{"compound": "H_i defect in amorphous Ga-Zn oxide, cation ratio Ga:Zn = 5:1", "system": "charge -1, as a hydroxyl whose O is bonded to Ga at 1.93 Å, Ga at 2.11 Å, with the next O 2.27 Å from H", "method": "r²SCAN", "remark": "a learned potential made the glass; this method's wavenumbers just missed their lab check", "harmonic vibrational frequency of the O-H stretch [cm-1]": 3697, "O–H bond length [Å]": 0.968, "QTAIM charge of H [e]": 0.58}
{"compound": "amorphous indium gallium zinc oxide (In:Ga:Zn = 5:1:6 in atomic ratio) with interstitial hydrogen", "system": "charge +1, as a hydroxyl whose O is bonded to Zn at 1.94 Å, Zn at 2.22 Å, In at 2.26 Å, with the next O 1.71 Å from H", "method": "r²SCAN", "remark": "a learned potential made the glass; this method's wavenumbers just missed their lab check", "harmonic vibrational frequency of the O-H stretch [cm-1]": 3176, "O–H bond length [Å]": 0.991, "QTAIM charge of H [e]": 0.60}
{"compound": "H_i defect in amorphous In-Ga oxide, cation ratio In:Ga = 1:5", "system": "charge +1, as a hydroxyl whose O is bonded to Ga at 1.96 Å, In at 2.13 Å, with the next O 1.76 Å from H", "method": "r²SCAN", "remark": "a learned potential made the glass; this method's wavenumbers just missed their lab check", "harmonic vibrational frequency of the O-H stretch [cm-1]": 3235, "O–H bond length [Å]": 0.989, "QTAIM charge of H [e]": 0.63}
{"compound": "a-In2O3 with interstitial H", "system": "charge +1, as a hydroxyl whose O is bonded to In at 2.16 Å, In at 2.33 Å, In at 2.34 Å, with the next O 2.32 Å from H", "method": "r²SCAN", "remark": "a learned potential made the glass; this method's wavenumbers just missed their lab check", "harmonic vibrational frequency of the O-H stretch [cm-1]": 3715, "O–H bond length [Å]": 0.967, "QTAIM charge of H [e]": 0.58}
{"compound": "H at an interstitial site in amorphous InGaZnO4 formed by cooling at 3 K/ps", "system": "charge +1, as a hydroxyl whose O is bonded to Zn at 2.05 Å, Zn at 2.08 Å, In at 2.34 Å, with the next O 2.37 Å from H", "method": "r²SCAN", "remark": "a learned potential made the glass; this method's wavenumbers just missed their lab check", "harmonic vibrational frequency of the O-H stretch [cm-1]": 3632, "O–H bond length [Å]": 0.973, "QTAIM charge of H [e]": 0.58}
{"compound": "interstitial H in amorphous In-Zn oxide (In:Zn = 5:1)", "system": "charge +1, as a hydroxyl whose O is bonded to In at 2.18 Å, In at 2.19 Å, In at 2.32 Å, with the next O 1.77 Å from H", "method": "r²SCAN", "remark": "a learned potential made the glass; this method's wavenumbers just missed their lab check", "harmonic vibrational frequency of the O-H stretch [cm-1]": 3387, "O–H bond length [Å]": 0.983, "QTAIM charge of H [e]": 0.59}
{"compound": "interstitial H in amorphous In-Ga oxide (In:Ga = 3:1)", "system": "charge -1, as a hydroxyl whose O is bonded to Ga at 1.88 Å, In at 2.16 Å, In at 2.63 Å, with the next O 1.64 Å from H", "method": "r²SCAN", "remark": "a learned potential made the glass; this method's wavenumbers just missed their lab check", "harmonic vibrational frequency of the O-H stretch [cm-1]": 3144, "O–H bond length [Å]": 0.991, "QTAIM charge of H [e]": 0.62}
{"compound": "H_i defect in amorphous Ga-Zn oxide, cation ratio Ga:Zn = 1:5", "system": "charge +1, as a hydroxyl whose O is bonded to Zn at 2.01 Å, Zn at 2.01 Å, Zn at 2.04 Å, with the next O 1.9 Å from H", "method": "r²SCAN", "remark": "a learned potential made the glass; this method's wavenumbers just missed their lab check", "harmonic vibrational frequency of the O-H stretch [cm-1]": 3485, "O–H bond length [Å]": 0.977, "QTAIM charge of H [e]": 0.60}
{"compound": "H_i defect in amorphous Ga-Zn oxide, cation ratio Ga:Zn = 1:1", "system": "charge -1, as a hydroxyl whose O is bonded to Zn at 1.89 Å, Zn at 1.97 Å, with the next O 1.81 Å from H", "method": "r²SCAN", "remark": "a learned potential made the glass; this method's wavenumbers just missed their lab check", "harmonic vibrational frequency of the O-H stretch [cm-1]": 3369, "O–H bond length [Å]": 0.984, "QTAIM charge of H [e]": 0.61}
{"compound": "amorphous indium gallium zinc oxide (In:Ga:Zn = 1:3:2 in atomic ratio) with interstitial hydrogen", "system": "charge -1, as a hydroxyl whose O is bonded to Ga at 1.95 Å, In at 2.15 Å, with the next O 1.78 Å from H", "method": "r²SCAN", "remark": "a learned potential made the glass; this method's wavenumbers just missed their lab check", "harmonic vibrational frequency of the O-H stretch [cm-1]": 3280, "O–H bond length [Å]": 0.988, "QTAIM charge of H [e]": 0.61}
{"compound": "H_i defect in amorphous In-Ga oxide, cation ratio In:Ga = 2:1", "system": "charge +1, as a hydroxyl whose O is bonded to In at 2.17 Å, In at 2.20 Å, In at 2.44 Å, with the next O 1.54 Å from H", "method": "r²SCAN", "remark": "a learned potential made the glass; this method's wavenumbers just missed their lab check", "harmonic vibrational frequency of the O-H stretch [cm-1]": 2665, "O–H bond length [Å]": 1.020, "QTAIM charge of H [e]": 0.63}
{"compound": "H_i defect in amorphous Ga-Zn oxide, cation ratio Ga:Zn = 1:2", "system": "charge -1, as a hydroxyl whose O is bonded to Zn at 1.93 Å, Zn at 2.00 Å, with the next O 1.95 Å from H", "method": "r²SCAN", "remark": "a learned potential made the glass; this method's wavenumbers just missed their lab check", "harmonic vibrational frequency of the O-H stretch [cm-1]": 3553, "O–H bond length [Å]": 0.973, "QTAIM charge of H [e]": 0.61}